DFT results

compound & symmetry & method & result \\
\hline
ZrMnFeP$_{2}$ & I$\bar{4}$m2 & r2SCAN & Zr 4d projected DOS at the Fermi level (states/eV per Zr atom) 0.59; Mn 3d projected DOS at the Fermi level (states/eV per Mn atom) 0.93; Fe 3d projected DOS at the Fermi level (states/eV per Fe atom) 0.77; P 3p projected DOS at the Fermi level (states/eV per P atom) 0.066 \\
AuRh5Se8 & F-43m & r2SCAN & Au 5d projected DOS at the Fermi level (states/eV per Au atom) 0.13; Rh 4d projected DOS at the Fermi level (states/eV per Rh atom) 0.57; Se 4p projected DOS at the Fermi level (states/eV per Se atom) 0.35 \\
Bi2RuO6 & P42/mnm & r2SCAN & Bi 6s projected DOS at the Fermi level (states/eV per Bi atom) 0.14; Bi 6p projected DOS at the Fermi level (states/eV per Bi atom) 0.034; Ru 4d projected DOS at the Fermi level (states/eV per Ru atom) 0.45; O 2p projected DOS at the Fermi level (states/eV per O atom) 0.17 \\
ScAu$_{2}$Si & Cmcm & r2SCAN & Sc 3d projected DOS at the Fermi level (states/eV per Sc atom) 0.60; Au 5d projected DOS at the Fermi level (states/eV per Au atom) 0.11; Si 3p projected DOS at the Fermi level (states/eV per Si atom) 0.39 \\